DFT results

| Formula | Space group | Case | Functional | Electron effective mass [m_e] |
|---|---|---|---|---|
| ordered SrI$_{0.25}$Br$_{1.75}$ | Cm | constrained to the Ca$_4$IBr$_7$ lattice | AM05 | 0.72 |
| SrCaPt$_3$O$_8$ | R3m | - | PBEsol | 1.50 |